Computed values

TaCo3 [R-3m] by DFT-r2SCAN -> number of electrons in occupied 5d states per Ta atom 4.1, centre of gravity of the occupied Ta 5d states with respect to the Fermi energy -3.15 eV, number of electrons in occupied 3d states per Co atom 7.9, centre of gravity of the occupied Co 3d states with respect to the Fermi energy -1.97 eV
Sr₂GaTaO₆ [I4/m] by DFT-r2SCAN -> mean Bader effective charge Q_B of Sr 1.63 e, mean Bader effective charge Q_B of Ga 2.04 e, mean Bader effective charge Q_B of Ta 2.98 e, mean Bader effective charge Q_B of O -1.38 e
Mg₂HfZn₆ [Immm] by DFT-r2SCAN -> CIELAB lightness L* 85, a* value 1, CIE b* 2, chroma in the CIE L*a*b* colour space 2
monoclinic Cu₂GeS₃ by r²SCAN with spin–orbit coupling -> spin-orbit-induced spin splitting in the valence band 5 meV, α (VB spin splitting) 0.14 eV Å, spin-orbit-induced spin splitting in the conduction band 1 meV, coefficient α of the linear-in-k spin splitting in the conduction band 0.11 eV Å
Ca₂Pd₄CuAs₃ [P4̄m2] by DFT-r2SCAN -> main component V_zz of the EFG tensor at Ca -0.28 ×10²¹ V/m², EFG asymmetry (Ca) 0.71, Ca NQCC (absolute value) 0.276 MHz, highest Ca NQR frequency 0.056 MHz, main component V_zz of the EFG tensor at Cu 2.21 ×10²¹ V/m², EFG asymmetry (Cu) 0.00
Ag2InSn [P4/mmm] by DFT-r2SCAN -> CIELAB lightness L* 88, a* value 4, CIE b* 0.00, chroma in the CIE L*a*b* colour space 4
MnFe₂Co₃Sn₆ [P2/m] by DFT-r2SCAN -> calculated VBM–CBM gap 0.00 eV
Pa₂Ir₆B [Fm3̄m] by DFT-r2SCAN -> protactinium 6d density of states at the Fermi energy per eV per protactinium atom 0.058, protactinium 5f density of states at the Fermi energy per eV per protactinium atom 0.20, iridium 5d density of states at the Fermi energy per eV per iridium atom 0.60, boron 2p density of states at the Fermi energy per eV per boron atom 0.010
La2PdAl3 [P63/mmc] by DFT-r2SCAN -> atomic volume 21.5 Å³/atom
YTi2CoIr [I4mm] by DFT-r2SCAN -> C11 182 GPa, C12 126 GPa, C13 113 GPa, C33 203 GPa, C44 39.2 GPa, C66 69.1 GPa
YbAs2O6 [P-31m] by DFT-HSE06 -> calculated smallest direct gap 0.42 eV
LiCu₂F₄ [P2₁/m] by DFT-r2SCAN -> net spin moment 0.00 Bohr magnetons per atom
GdRhPt [Imma] by DFT-r2SCAN -> interband ε_2 at 0.5 eV 53, interband ε_2 at 0.75 eV 36, interband ε_2 at 1 eV 37, interband ε_2 at 1.25 eV 38, interband ε_2 at 1.5 eV 39, interband ε_2 at 2 eV 28
Ac₂PH₂Br [P3̄m1] by DFT-r2SCAN -> mean Bader effective charge Q_B of Ac 1.96 e, mean Bader effective charge Q_B of P -1.77 e, mean Bader effective charge Q_B of H -0.68 e, mean Bader effective charge Q_B of Br -0.79 e
La₆Ir₂Se₃S [C2/m] by r²SCAN+rVV10 -> incompressibility 72 GPa
La₂Cu₂Al₃ [C2/m] by DFT-r2SCAN -> lanthanum 5d density of states at the Fermi energy per eV per lanthanum atom 0.99, lanthanum 4f density of states at the Fermi energy per eV per lanthanum atom 0.089, copper 3d density of states at the Fermi energy per eV per copper atom 0.092, aluminum 3p density of states at the Fermi energy per eV per aluminum atom 0.32